With HISS, we obtain for the O-centered Al₂O dangling bond near the monolayer WSe₂–amorphous Al₂O₃ interface after H addition (1.3 Å into the a-Al₂O₃ from interface 1) (remark: one site in one model; the defect moves or rebonds away from this site; a lower structure may be missing; not checked against measurements) a passivation reaction energy (negative = exothermic) with H₂ molecules as the reservoir, EF at mid-gap of monolayer WSe₂ of -0.63 eV.
Calculations on the gas-phase protolysis MoH2(EtCp)2 + HCOOH → MoH2(EtCp)(HCOO) + EtCpH (EtCpH: 1-ethylcyclopentadiene) with transition-state theory with Eckart tunneling on PBE0-D3(BJ)//ωB97X-D3(BJ) (remark: the same calculation in ωB97M-V missed its lab check on rates) yield a log10 rate constant (cm3 molecule-1 s-1, 100 °C, high-P limit) of -33.5, a log10 rate constant (cm3 molecule-1 s-1, 200 °C, high-P limit) of -29.7, a log10 rate constant (cm3 molecule-1 s-1, 300 °C, high-P limit) of -27.1 and a log10 rate constant (cm3 molecule-1 s-1, 400 °C, high-P limit) of -25.3.